Relaxed structures from a DFT study of interstitial Si at the C core of the basal 90° Shockley partial in SiC (P63mc)

They can include metastable forms and reference structures, such as a clean host or a free molecule. Learned potentials proposed many of the starting structures, and made any amorphous part.

The defect in the dipole's cell (C448Si449, charge +2), relaxed in r2SCAN:
897
Lattice="19.5304 -20.1947 -1.4829 17.7455 20.1947 1.5496 0 0 12.3107" pbc="T T T"
C 6.962 -2.996 -0.107
Si 5.273 -2.253 -0.102
C 19.094 -17.97 -0.027
Si 20.889 -17.346 -0.023
C 20.981 -15.453 -0.003
C 15.688 -15.42 -0.012
Si 17.461 -14.799 -0.004
Si 22.771 -14.829 0.004
C 17.5 -12.905 0.015
C 22.815 -12.925 0.026
Si 15.738 -12.274 0.015
Si 21.042 -12.287 0.024
Si 26.389 -12.319 0.044
C 10.43 -10.402 0.025
C 15.739 -10.392 0.031
C 21.055 -10.392 0.04
C 26.401 -10.403 0.05
Si 13.968 -9.776 0.031
Si 19.276 -9.761 0.039
Si 24.621 -9.751 0.048
C 8.65 -7.932 0.012
C 13.947 -7.894 0.048
C 29.971 -7.829 0.049
Si 10.42 -7.339 0.045
C 31.806 -5.318 0.027
Si 6.907 -4.866 -0.043
Si 28.179 -4.577 0.034
C 33.724 -2.812 -0.003
C 28.169 -2.602 0
Si 10.437 -2.424 0.048
Si 31.957 -2.148 -0.021
C 19.256 -7.864 0.055
C 24.618 -7.835 0.062
Si 15.708 -7.262 0.054
Si 21.03 -7.233 0.062
Si 26.4 -7.18 0.064
C 10.415 -5.46 0.071
C 15.659 -5.375 0.074
C 20.977 -5.34 0.081
C 26.385 -5.259 0.077
Si 12.176 -4.836 0.07
Si 17.414 -4.732 0.08
Si 22.748 -4.694 0.09
C 12.155 -2.962 0.102
C 17.309 -2.838 0.099
C 22.634 -2.8 0.119
Si 15.531 -2.23 0.098
Si 20.813 -2.188 0.109
Si 26.231 -2.075 0.129
C 15.357 -0.338 0.108
C 20.598 -0.303 0.128
Si 13.6 0.292 0.083
Si 18.803 0.325 0.112
Si 24.059 0.371 0.19
C 10.369 -0.553 0.256
C 25.849 -0.219 0.297
C 29.617 -0.193 1.302
C 7.7 -0.595 1.395
C 2.876 -0.324 1.428
Si 4.68 0.285 1.399
Si 31.404 0.389 1.426
Si 11.275 0.464 1.419
Si 18.237 -17.331 1.514
C 23.653 -15.476 1.541
C 18.326 -15.44 1.532
Si 14.833 -14.772 1.53
Si 20.107 -14.812 1.539
Si 7.768 -7.336 1.543
C 7.773 -5.45 1.531
C 4.407 -2.879 1.467
C 30.993 -2.759 1.53
Si 7.641 -2.468 1.484
Si 2.674 -2.218 1.465
Si 34.653 -2.185 1.53
Si 29.206 -2.05 1.499
C 34.864 -0.291 1.493
Si 36.661 0.334 1.509
C 4.924 2.171 1.451
C 31.584 2.279 1.5
Si 6.762 2.759 1.46
Si 33.356 2.885 1.515
Si 28.169 3.026 1.524
C 6.82 4.663 1.499
C 28.182 4.876 1.541
Si 8.625 5.278 1.548
Si 29.951 5.457 1.539
C 8.639 7.207 1.547
C 12.207 9.776 1.546
Si 10.429 10.437 1.54
Si 15.776 10.411 1.548
C 15.794 12.31 1.53
C 21.094 12.283 1.539
Si 17.576 12.931 1.53
Si 22.861 12.883 1.54
Si 12.237 12.974 1.527
C 17.631 14.823 1.511
C 22.891 14.761 1.52
Si 19.416 15.449 1.508
Si 14.089 15.485 1.505
C 19.532 17.346 1.48
Si 17.786 17.995 1.478
C 25.489 -12.952 1.576
C 14.858 -12.887 1.55
C 20.152 -12.913 1.558
Si 13.093 -12.266 1.551
Si 18.384 -12.282 1.557
Si 23.711 -12.297 1.569
C 13.089 -10.395 1.567
C 18.392 -10.393 1.574
C 23.728 -10.393 1.583
Si 11.315 -9.796 1.566
Si 16.618 -9.765 1.574
Si 21.945 -9.756 1.582
Si 27.291 -9.75 1.592
C 11.304 -7.924 1.578
C 16.595 -7.873 1.591
C 21.932 -7.853 1.598
C 27.296 -7.824 1.599
Si 13.065 -7.3 1.591
Si 18.362 -7.245 1.597
Si 23.711 -7.212 1.604
Si 29.078 -7.172 1.587
C 13.034 -5.419 1.615
C 18.307 -5.356 1.617
C 23.671 -5.313 1.623
C 29.09 -5.239 1.575
Si 9.525 -4.865 1.591
Si 14.78 -4.76 1.619
Si 20.069 -4.716 1.624
Si 30.919 -4.66 1.563
Si 25.45 -4.647 1.627
C 9.504 -2.878 1.632
C 14.692 -2.863 1.645
C 19.953 -2.822 1.646
Si 12.931 -2.278 1.646
Si 18.156 -2.203 1.644
C 10.592 2.148 1.587
C 15.963 2.205 1.63
C 21.262 2.231 1.637
C 26.434 2.395 1.635
Si 17.73 2.844 1.626
Si 12.398 2.865 1.625
Si 22.999 2.88 1.64
C 12.267 4.716 1.586
C 17.629 4.73 1.602
C 22.93 4.765 1.607
Si 14.055 5.361 1.59
Si 19.395 5.37 1.601
Si 24.671 5.437 1.594
C 14.004 7.253 1.57
C 19.346 7.26 1.58
C 24.648 7.309 1.578
C 29.956 7.329 1.559
Si 12.209 7.869 1.561
Si 17.566 7.884 1.574
Si 22.874 7.898 1.579
Si 28.183 7.929 1.563
C 17.551 9.773 1.555
C 22.858 9.774 1.565
Si 21.087 10.396 1.558
Si 26.4 10.389 1.569
C 25.358 -2.747 1.664
Si 23.5 -2.157 1.663
Si 9.37 -0.813 1.726
C 12.829 -0.374 1.706
C 17.957 -0.316 1.656
C 23.232 -0.278 1.715
Si 16.165 0.315 1.665
Si 21.439 0.34 1.673
Si 26.629 0.548 1.879
Si 28.832 0.553 2.806
Si 7.163 0.217 2.943
Si 5.239 -2.268 3.033
C 5.403 -0.366 2.995
C 32.228 -0.261 2.979
Si 2.03 0.319 2.984
Si 34.023 0.351 3.027
C 7.641 2.078 3.003
C 2.227 2.208 2.998
C 29.01 2.4 3.042
Si 4.037 2.824 2.998
Si 30.767 2.948 3.045
Si 5.924 5.33 3.039
C 14.966 14.84 3.048
Si 16.764 15.464 3.046
C 16.878 17.361 3.023
C 19.093 -17.97 3.053
Si 20.888 -17.345 3.058
C 20.98 -15.452 3.076
C 15.688 -15.42 3.066
Si 17.461 -14.799 3.073
Si 22.771 -14.826 3.083
C 17.5 -12.905 3.093
C 22.815 -12.923 3.104
Si 15.738 -12.274 3.092
Si 21.041 -12.287 3.101
Si 26.389 -12.319 3.122
C 10.43 -10.402 3.1
C 15.739 -10.392 3.109
C 21.055 -10.392 3.117
C 26.401 -10.403 3.128
Si 13.968 -9.776 3.11
Si 19.276 -9.761 3.117
Si 24.621 -9.751 3.126
C 8.647 -7.934 3.086
C 13.947 -7.894 3.126
C 19.256 -7.864 3.134
C 24.618 -7.835 3.139
C 29.971 -7.829 3.126
Si 10.414 -7.335 3.106
Si 15.707 -7.261 3.134
Si 21.03 -7.233 3.14
Si 26.401 -7.18 3.141
C 10.397 -5.451 3.125
C 31.806 -5.319 3.105
Si 6.891 -4.888 3.08
Si 12.151 -4.817 3.149
Si 28.179 -4.577 3.112
C 6.927 -3.032 3.06
C 33.724 -2.812 3.074
C 28.169 -2.603 3.077
Si 31.958 -2.149 3.056
C 34.2 2.241 3.052
Si 9.541 2.658 3.124
C 9.531 4.595 3.096
C 14.953 4.718 3.135
C 20.287 4.741 3.145
C 25.552 4.839 3.134
C 30.813 4.823 3.073
Si 11.324 5.302 3.123
Si 16.73 5.362 3.137
Si 22.042 5.385 3.141
Si 27.305 5.473 3.09
C 11.312 7.216 3.101
C 16.679 7.256 3.115
C 22.001 7.272 3.12
C 27.298 7.336 3.1
Si 9.53 7.863 3.087
Si 14.894 7.882 3.11
Si 20.225 7.885 3.116
Si 25.524 7.919 3.112
C 9.537 9.782 3.078
C 14.883 9.775 3.091
C 20.207 9.768 3.098
C 25.513 9.785 3.107
Si 13.105 10.418 3.083
Si 18.436 10.404 3.092
Si 23.74 10.392 3.101
C 13.122 12.327 3.068
C 18.45 12.299 3.072
C 23.741 12.274 3.085
Si 14.913 12.945 3.066
Si 20.223 12.915 3.074
C 20.272 14.805 3.054
Si 22.046 15.414 3.053
C 15.657 -5.373 3.156
C 20.977 -5.34 3.159
C 26.386 -5.259 3.155
Si 17.411 -4.73 3.16
Si 22.748 -4.694 3.168
C 12.085 -2.908 3.178
C 17.301 -2.835 3.181
C 22.634 -2.8 3.197
Si 15.519 -2.218 3.191
Si 20.813 -2.187 3.189
Si 26.232 -2.075 3.206
C 15.318 -0.329 3.221
C 20.598 -0.303 3.208
Si 18.803 0.325 3.196
C 13.276 2.186 3.175
C 18.623 2.217 3.17
C 23.876 2.263 3.185
Si 15.061 2.834 3.168
Si 20.376 2.855 3.171
Si 25.577 2.975 3.172
Si 10.323 -2.471 3.323
Si 13.527 0.303 3.27
Si 24.06 0.371 3.267
C 25.85 -0.219 3.375
C 9.697 -0.635 3.567
C 8.17 -0.598 4.255
C 29.617 -0.193 4.379
C 2.846 -0.322 4.541
Si 4.632 0.3 4.532
Si 31.404 0.389 4.503
C 4.908 2.184 4.542
Si 6.75 2.778 4.549
C 17.976 19.889 4.534
Si 18.235 -17.33 4.593
C 23.651 -15.469 4.623
C 18.326 -15.439 4.61
Si 14.833 -14.772 4.608
Si 20.106 -14.81 4.617
C 14.857 -12.887 4.628
C 20.152 -12.912 4.636
Si 13.093 -12.266 4.628
Si 18.384 -12.282 4.635
Si 23.711 -12.295 4.648
C 13.087 -10.395 4.643
Si 11.314 -9.796 4.639
C 11.299 -7.922 4.646
Si 7.758 -7.363 4.628
C 7.763 -5.507 4.618
Si 30.919 -4.66 4.64
C 4.384 -2.892 4.571
C 30.993 -2.759 4.608
Si 7.819 -2.428 4.568
Si 2.661 -2.218 4.561
Si 34.652 -2.185 4.609
Si 29.206 -2.05 4.577
C 34.862 -0.291 4.573
Si 36.659 0.333 4.592
C 31.584 2.279 4.577
Si 33.356 2.885 4.593
Si 28.169 3.026 4.602
C 6.814 4.674 4.58
C 28.182 4.876 4.618
Si 8.625 5.277 4.627
Si 29.951 5.457 4.617
C 8.639 7.207 4.623
C 13.996 7.24 4.647
C 29.956 7.329 4.636
Si 12.207 7.866 4.64
Si 28.183 7.929 4.64
C 12.207 9.775 4.623
C 17.55 9.772 4.633
C 22.857 9.772 4.64
Si 10.429 10.436 4.617
Si 15.776 10.41 4.627
Si 21.085 10.393 4.635
Si 26.399 10.388 4.644
C 15.794 12.309 4.608
C 21.088 12.278 4.616
Si 17.575 12.93 4.608
Si 22.855 12.875 4.622
Si 12.237 12.974 4.604
C 22.877 14.748 4.605
C 17.63 14.822 4.59
Si 19.414 15.448 4.589
Si 14.089 15.485 4.583
C 19.529 17.346 4.565
Si 17.784 17.994 4.559
C 25.489 -12.948 4.656
C 18.391 -10.393 4.652
C 23.727 -10.392 4.661
Si 16.618 -9.764 4.652
Si 21.945 -9.756 4.66
Si 27.291 -9.75 4.67
C 16.594 -7.873 4.669
C 21.933 -7.853 4.676
C 27.296 -7.824 4.676
Si 13.058 -7.294 4.663
Si 18.361 -7.244 4.675
Si 23.712 -7.212 4.681
Si 29.078 -7.172 4.664
C 13.02 -5.412 4.684
C 18.306 -5.355 4.695
C 23.672 -5.313 4.7
C 29.09 -5.239 4.652
Si 9.52 -4.939 4.699
Si 14.764 -4.752 4.694
Si 20.068 -4.715 4.702
Si 25.451 -4.647 4.705
C 14.659 -2.854 4.716
C 19.951 -2.821 4.724
C 25.359 -2.746 4.742
Si 12.884 -2.254 4.741
Si 18.152 -2.201 4.722
Si 23.501 -2.157 4.74
C 17.954 -0.314 4.737
Si 16.156 0.315 4.748
C 10.51 2.073 4.688
C 15.962 2.206 4.71
C 21.263 2.232 4.714
C 26.435 2.395 4.712
Si 12.318 2.777 4.7
Si 17.727 2.844 4.705
Si 23 2.88 4.717
C 12.243 4.67 4.664
C 17.628 4.73 4.68
C 22.93 4.765 4.684
Si 14.033 5.338 4.668
Si 19.394 5.369 4.679
Si 24.672 5.436 4.671
C 19.345 7.26 4.658
C 24.648 7.309 4.654
Si 17.566 7.883 4.652
Si 22.874 7.897 4.655
C 9.509 -3.11 4.777
C 12.565 -0.373 4.774
C 23.235 -0.278 4.792
Si 21.441 0.341 4.75
Si 10.68 0.194 4.905
Si 26.63 0.548 4.956
Si 7.432 0.204 5.891
Si 28.832 0.553 5.883
C 5.571 -0.366 5.999
C 19.091 -17.968 6.132
Si 20.885 -17.34 6.137
C 15.688 -15.42 6.143
Si 6.91 -4.869 6.146
C 6.972 -2.997 6.111
Si 5.29 -2.262 6.088
Si 31.957 -2.148 6.134
C 32.226 -0.261 6.057
Si 2.018 0.324 6.077
Si 34.02 0.351 6.105
C 7.672 2.097 6.063
C 2.223 2.214 6.082
C 34.199 2.242 6.13
C 29.01 2.4 6.119
Si 4.033 2.835 6.083
Si 30.767 2.948 6.123
Si 5.923 5.335 6.121
C 13.122 12.326 6.145
Si 14.913 12.945 6.144
C 14.965 14.84 6.126
C 20.266 14.8 6.135
Si 22.038 15.407 6.141
Si 16.763 15.464 6.125
C 16.877 17.361 6.103
C 20.979 -15.448 6.155
Si 17.46 -14.799 6.151
Si 22.769 -14.823 6.163
C 17.5 -12.905 6.17
C 22.815 -12.921 6.182
Si 15.738 -12.273 6.17
Si 21.041 -12.285 6.179
Si 26.389 -12.316 6.201
C 10.432 -10.405 6.177
C 15.738 -10.392 6.186
C 21.054 -10.391 6.195
C 26.401 -10.402 6.206
Si 13.966 -9.776 6.185
Si 19.276 -9.76 6.194
Si 24.621 -9.75 6.204
C 8.648 -7.95 6.167
C 13.943 -7.892 6.2
C 19.256 -7.864 6.211
C 24.618 -7.834 6.217
C 29.97 -7.829 6.204
Si 10.42 -7.361 6.196
Si 15.704 -7.259 6.208
Si 21.03 -7.233 6.217
Si 26.401 -7.18 6.219
C 10.412 -5.509 6.219
C 15.651 -5.371 6.228
C 20.977 -5.34 6.236
C 26.386 -5.259 6.233
C 31.806 -5.319 6.182
Si 12.141 -4.819 6.23
Si 17.405 -4.728 6.235
Si 22.748 -4.694 6.245
Si 28.179 -4.577 6.189
C 33.723 -2.812 6.152
C 28.17 -2.603 6.155
C 13.256 2.171 6.244
C 18.625 2.218 6.246
Si 9.536 2.687 6.199
Si 15.039 2.824 6.239
Si 20.377 2.856 6.248
Si 25.577 2.975 6.249
C 9.53 4.615 6.181
C 14.945 4.711 6.211
C 20.287 4.741 6.222
C 25.552 4.839 6.211
C 30.813 4.823 6.15
Si 11.324 5.297 6.197
Si 16.723 5.358 6.212
Si 22.042 5.386 6.219
Si 27.306 5.472 6.167
C 11.313 7.215 6.179
C 16.676 7.253 6.192
C 22.002 7.272 6.198
C 27.299 7.336 6.177
Si 9.532 7.862 6.164
Si 14.89 7.876 6.185
Si 20.225 7.884 6.194
Si 25.524 7.917 6.189
C 9.537 9.782 6.156
C 14.882 9.772 6.167
C 20.207 9.767 6.177
C 25.513 9.782 6.183
Si 13.104 10.417 6.16
Si 18.436 10.403 6.17
Si 23.735 10.383 6.179
C 18.449 12.297 6.151
C 23.732 12.257 6.164
Si 20.221 12.912 6.153
C 12.078 -2.926 6.263
C 17.29 -2.833 6.254
C 22.634 -2.8 6.274
Si 10.312 -2.409 6.322
Si 15.5 -2.217 6.259
Si 20.814 -2.187 6.265
Si 26.233 -2.075 6.284
C 15.266 -0.33 6.274
C 20.601 -0.302 6.283
Si 13.435 0.283 6.307
Si 18.806 0.326 6.268
Si 24.062 0.371 6.345
C 23.876 2.263 6.262
C 25.851 -0.219 6.453
C 9.888 -0.576 6.578
C 8.293 -0.565 7.29
C 29.616 -0.193 7.457
C 4.411 -2.881 7.633
Si 7.874 -2.396 7.617
Si 2.683 -2.216 7.628
C 2.904 -0.32 7.594
Si 4.728 0.293 7.562
Si 31.403 0.389 7.581
C 4.928 2.182 7.608
Si 6.767 2.767 7.614
Si 17.78 17.995 7.643
C 17.968 19.891 7.622
Si 18.234 -17.329 7.671
C 23.654 -15.472 7.697
C 18.325 -15.438 7.688
Si 14.833 -14.773 7.685
Si 20.105 -14.809 7.695
C 25.49 -12.952 7.734
C 14.859 -12.889 7.705
C 20.151 -12.911 7.714
Si 13.095 -12.268 7.706
Si 18.383 -12.281 7.713
Si 23.712 -12.296 7.726
C 13.091 -10.399 7.721
C 18.391 -10.392 7.729
C 23.728 -10.393 7.739
Si 11.317 -9.804 7.721
Si 16.617 -9.764 7.728
Si 21.945 -9.756 7.738
Si 27.291 -9.749 7.747
C 11.306 -7.939 7.733
C 16.593 -7.873 7.744
Si 7.763 -7.356 7.701
Si 13.059 -7.298 7.742
Si 29.078 -7.172 7.742
C 7.775 -5.496 7.689
C 29.09 -5.239 7.73
Si 30.918 -4.66 7.718
C 30.992 -2.759 7.686
Si 34.649 -2.184 7.687
Si 29.205 -2.05 7.654
C 34.857 -0.29 7.652
Si 36.652 0.336 7.671
C 31.583 2.279 7.655
Si 33.355 2.885 7.671
Si 28.169 3.026 7.679
C 6.82 4.67 7.656
C 12.246 4.672 7.742
C 28.182 4.876 7.695
Si 8.626 5.286 7.705
Si 14.033 5.337 7.744
Si 24.672 5.436 7.749
Si 29.951 5.456 7.694
C 8.639 7.213 7.702
C 13.997 7.24 7.726
C 19.345 7.26 7.735
C 24.648 7.308 7.732
C 29.957 7.327 7.714
Si 12.208 7.866 7.716
Si 17.565 7.882 7.729
Si 22.874 7.896 7.734
Si 28.184 7.927 7.717
C 12.207 9.776 7.7
C 17.55 9.771 7.711
C 22.856 9.768 7.72
Si 10.429 10.437 7.694
Si 15.775 10.409 7.703
Si 21.086 10.394 7.713
Si 26.399 10.38 7.724
C 15.793 12.308 7.686
C 21.092 12.28 7.695
Si 17.575 12.93 7.686
Si 22.86 12.878 7.7
Si 12.237 12.974 7.682
C 17.628 14.821 7.669
C 22.89 14.754 7.683
Si 19.412 15.447 7.67
Si 14.088 15.485 7.661
C 19.522 17.343 7.651
C 21.933 -7.853 7.753
C 27.296 -7.823 7.754
Si 18.36 -7.244 7.751
Si 23.711 -7.212 7.759
C 13.024 -5.418 7.763
C 18.305 -5.355 7.769
C 23.672 -5.313 7.778
Si 9.537 -4.923 7.759
Si 14.764 -4.753 7.77
Si 20.067 -4.715 7.777
Si 25.451 -4.647 7.782
C 9.549 -3.09 7.822
C 14.663 -2.857 7.794
C 19.951 -2.821 7.798
C 25.359 -2.746 7.819
Si 12.884 -2.26 7.809
Si 18.151 -2.201 7.791
Si 23.501 -2.157 7.817
C 17.95 -0.314 7.799
Si 16.147 0.314 7.797
Si 21.443 0.34 7.826
C 10.52 2.083 7.773
C 15.959 2.205 7.778
C 21.263 2.232 7.792
C 26.434 2.395 7.79
Si 12.32 2.777 7.773
Si 17.724 2.843 7.777
Si 23 2.88 7.795
C 17.627 4.729 7.755
C 22.93 4.765 7.762
Si 19.393 5.369 7.755
C 12.595 -0.375 7.873
C 23.236 -0.278 7.869
Si 10.719 0.193 8.001
Si 26.629 0.548 8.035
Si 7.488 0.206 8.957
Si 28.831 0.553 8.961
C 5.61 -0.363 9.065
C 32.224 -0.261 9.135
Si 2.04 0.323 9.132
C 7.692 2.099 9.141
C 19.094 -17.969 9.207
Si 20.889 -17.343 9.21
C 20.98 -15.451 9.231
C 15.688 -15.42 9.222
Si 17.46 -14.799 9.229
Si 22.771 -14.827 9.239
C 17.5 -12.905 9.248
Si 15.738 -12.274 9.248
C 8.65 -7.947 9.243
Si 6.923 -4.854 9.209
C 7.003 -2.976 9.17
C 33.722 -2.812 9.231
C 28.169 -2.602 9.233
Si 5.313 -2.255 9.152
Si 31.956 -2.148 9.212
Si 34.018 0.352 9.184
C 2.23 2.214 9.152
C 34.198 2.242 9.209
C 29.009 2.4 9.197
Si 4.043 2.83 9.151
Si 30.767 2.948 9.201
C 30.813 4.823 9.228
Si 5.927 5.329 9.197
Si 27.306 5.472 9.245
Si 9.533 7.866 9.242
C 9.538 9.784 9.234
C 14.883 9.773 9.244
Si 13.105 10.418 9.237
Si 18.437 10.404 9.247
C 13.122 12.327 9.223
C 18.451 12.299 9.228
C 23.737 12.259 9.241
Si 14.913 12.945 9.221
Si 20.225 12.915 9.23
C 14.964 14.839 9.204
C 20.274 14.804 9.212
Si 22.049 15.416 9.213
Si 16.761 15.464 9.203
C 16.872 17.361 9.182
C 22.815 -12.924 9.26
Si 21.041 -12.287 9.257
Si 26.388 -12.316 9.278
C 10.432 -10.406 9.259
C 15.739 -10.393 9.264
C 21.055 -10.392 9.273
C 26.401 -10.402 9.283
Si 13.968 -9.778 9.263
Si 19.276 -9.761 9.272
Si 24.621 -9.75 9.282
C 13.946 -7.897 9.277
C 19.256 -7.864 9.288
C 24.618 -7.834 9.295
C 29.97 -7.829 9.282
Si 10.422 -7.357 9.271
Si 15.706 -7.261 9.285
Si 21.029 -7.233 9.294
Si 26.4 -7.18 9.297
C 10.416 -5.502 9.294
C 15.657 -5.374 9.303
C 20.977 -5.34 9.313
C 26.386 -5.259 9.31
C 31.805 -5.319 9.26
Si 12.149 -4.822 9.305
Si 17.41 -4.73 9.31
Si 22.748 -4.694 9.322
Si 28.179 -4.577 9.267
C 12.095 -2.931 9.343
C 17.302 -2.836 9.328
Si 15.519 -2.219 9.326
Si 20.814 -2.188 9.34
C 15.314 -0.331 9.339
Si 18.805 0.325 9.337
C 13.276 2.176 9.315
C 18.623 2.217 9.32
C 23.876 2.263 9.34
Si 9.554 2.7 9.265
Si 15.05 2.83 9.31
Si 20.376 2.855 9.324
Si 25.577 2.975 9.327
C 9.536 4.624 9.259
C 14.951 4.716 9.288
C 20.287 4.74 9.299
C 25.552 4.839 9.289
Si 11.329 5.304 9.27
Si 16.727 5.36 9.288
Si 22.042 5.385 9.296
C 11.315 7.22 9.256
C 16.678 7.255 9.27
C 22.002 7.271 9.276
C 27.3 7.336 9.255
Si 14.892 7.878 9.261
Si 20.226 7.885 9.272
Si 25.524 7.915 9.268
C 20.207 9.768 9.255
C 25.513 9.778 9.264
Si 23.737 10.384 9.257
C 22.634 -2.8 9.35
Si 10.331 -2.408 9.366
Si 26.232 -2.075 9.362
C 20.6 -0.303 9.357
Si 13.511 0.287 9.35
Si 24.061 0.371 9.423
C 25.85 -0.219 9.531
C 9.918 -0.577 9.664
C 8.317 -0.557 10.403
C 29.615 -0.193 10.536
Si 4.715 0.295 10.613
Si 18.236 -17.331 10.747
C 4.404 -2.881 10.688
Si 7.886 -2.385 10.687
Si 2.679 -2.215 10.693
Si 29.205 -2.05 10.733
C 2.897 -0.32 10.657
C 34.862 -0.291 10.726
Si 36.66 0.335 10.742
Si 31.402 0.389 10.66
C 4.932 2.18 10.68
C 31.583 2.279 10.733
Si 6.776 2.757 10.687
Si 33.355 2.885 10.749
C 6.825 4.663 10.735
C 17.63 14.823 10.745
Si 19.415 15.449 10.743
Si 14.088 15.485 10.739
C 19.527 17.346 10.716
Si 17.784 17.995 10.713
C 17.981 19.891 10.687
C 23.655 -15.477 10.774
C 18.326 -15.439 10.766
Si 14.833 -14.772 10.763
Si 20.106 -14.811 10.772
C 25.49 -12.954 10.81
C 14.858 -12.888 10.783
C 20.152 -12.913 10.792
Si 13.093 -12.266 10.784
Si 18.384 -12.282 10.791
Si 23.712 -12.298 10.803
C 13.089 -10.395 10.8
C 18.391 -10.393 10.807
C 23.728 -10.393 10.816
Si 11.315 -9.798 10.801
Si 16.618 -9.765 10.806
Si 21.945 -9.757 10.815
Si 27.291 -9.749 10.825
C 11.303 -7.926 10.816
C 16.594 -7.873 10.823
C 21.932 -7.853 10.831
C 27.296 -7.823 10.832
Si 7.765 -7.352 10.773
Si 13.064 -7.302 10.818
Si 18.361 -7.245 10.829
Si 23.711 -7.212 10.837
Si 29.078 -7.172 10.82
C 7.78 -5.491 10.759
C 13.034 -5.427 10.837
C 18.307 -5.356 10.847
C 29.09 -5.238 10.808
Si 9.542 -4.916 10.827
Si 14.776 -4.759 10.845
Si 30.918 -4.66 10.796
C 30.992 -2.759 10.764
Si 34.652 -2.184 10.763
C 10.556 2.095 10.837
Si 12.345 2.798 10.837
Si 28.169 3.026 10.757
C 12.257 4.684 10.818
C 17.63 4.73 10.833
C 22.93 4.765 10.84
C 28.182 4.876 10.774
Si 8.627 5.289 10.779
Si 14.042 5.345 10.82
Si 19.395 5.37 10.833
Si 24.671 5.436 10.827
Si 29.951 5.456 10.772
C 8.639 7.214 10.78
C 14 7.245 10.804
C 19.346 7.261 10.813
C 24.648 7.308 10.811
C 29.957 7.328 10.792
Si 12.21 7.87 10.792
Si 17.567 7.884 10.806
Si 22.874 7.896 10.812
Si 28.184 7.927 10.796
C 12.207 9.777 10.778
C 17.551 9.773 10.788
C 22.857 9.77 10.798
Si 10.429 10.438 10.772
Si 15.776 10.411 10.78
Si 21.088 10.397 10.791
Si 26.4 10.382 10.801
C 15.794 12.31 10.763
C 21.096 12.284 10.772
Si 17.576 12.931 10.763
Si 22.865 12.884 10.774
Si 12.237 12.974 10.76
C 22.9 14.764 10.756
C 23.671 -5.313 10.855
Si 20.069 -4.716 10.855
Si 25.45 -4.647 10.86
C 9.563 -3.079 10.885
C 14.693 -2.862 10.867
C 19.955 -2.822 10.876
C 25.358 -2.746 10.897
Si 12.93 -2.265 10.865
Si 18.157 -2.204 10.869
Si 23.5 -2.157 10.895
C 12.706 -0.367 10.902
C 17.965 -0.317 10.877
C 23.232 -0.278 10.947
Si 16.177 0.314 10.865
Si 21.438 0.34 10.903
C 15.965 2.204 10.855
C 21.261 2.231 10.869
C 26.434 2.395 10.868
Si 17.73 2.844 10.855
Si 22.999 2.88 10.872
Si 10.883 0.225 10.964
Si 26.629 0.548 11.113
Si 28.831 0.553 12.04
C 5.546 -0.362 12.122
Si 7.422 0.198 12.063
C 32.227 -0.261 12.212
Si 2.036 0.321 12.203
C 7.7 2.084 12.235
C 2.23 2.21 12.227
Si 4.043 2.823 12.225
Si 34.022 0.351 12.26
C 34.199 2.242 12.286
C 29.009 2.4 12.275
Si 9.56 2.706 12.315
Si 30.767 2.948 12.279
C 9.539 4.622 12.331
C 30.813 4.823 12.307
Si 5.927 5.327 12.272
Si 11.332 5.313 12.342
Si 27.305 5.473 12.323
C 11.315 7.223 12.332
C 16.68 7.256 12.348
C 27.299 7.336 12.333
Si 9.531 7.866 12.32
Si 14.895 7.884 12.338
Si 20.226 7.886 12.349
Si 25.524 7.918 12.346
C 9.537 9.784 12.312
C 14.884 9.776 12.322
C 20.208 9.769 12.332
C 25.514 9.783 12.342
Si 13.105 10.418 12.315
Si 18.437 10.405 12.324
Si 23.738 10.388 12.334
C 13.122 12.327 12.301
C 18.451 12.299 12.306
C 23.738 12.264 12.318
Si 14.913 12.945 12.299
Si 20.225 12.916 12.306
C 14.965 14.84 12.281
C 20.274 14.804 12.286
Si 22.047 15.417 12.281
Si 16.763 15.464 12.279
C 16.877 17.362 12.256
C 13.281 2.178 12.397
C 18.623 2.217 12.401
C 23.875 2.263 12.418
Si 15.07 2.835 12.392
Si 20.376 2.855 12.403
Si 25.577 2.975 12.405
C 14.955 4.718 12.367
C 20.287 4.741 12.377
C 25.551 4.838 12.367
Si 16.732 5.362 12.366
Si 22.042 5.385 12.375
C 22.002 7.272 12.354
C 17.98 19.89 13.762
